DFT results

[r2SCAN + Boltzmann transport] Al₃Lu(111) (L1_2, Cu3Au prototype) with one H* adsorbate per cell, 120 Å² surface cell (remark: this method missed its lab check on pure metals): diffuseness 1 - p of electron scattering (share of drift momentum lost, 0 if specular) = 0.618, added resistivity times thickness per surface of a thick film = 13.57 μΩ cm nm, diffuse-scattering cross-section per defect = -2.7 Å², rise in resistivity times thickness over the clean surface's, scaled to one defect per nm² = -0.59 μΩ cm nm
[r2SCAN + Boltzmann transport] flat, uncovered (001) face of NiSi in the MnP structure, ending in a layer of Si atoms, cut with its top layer 0.59 Å above the next (Ni) layer, primitive surface cell (remark: this method missed its lab check on pure metals; the bare face reconstructs in a wider cell): diffuseness 1 - p of electron scattering (share of drift momentum lost, 0 if specular) = 0.219, added resistivity times thickness per surface of a thick film (averaged over current directions) = 3.86 μΩ cm nm, added resistivity times thickness per surface of a thick film (current along [010]) = 6.76 μΩ cm nm, added resistivity times thickness per surface of a thick film (current along [100]) = 0.96 μΩ cm nm, diffuseness 1 - p of electron scattering (share of drift momentum lost, 0 if specular) (before relaxation) = 0.189, added resistivity times thickness per surface of a thick film (if it were fully diffuse) = 17.67 μΩ cm nm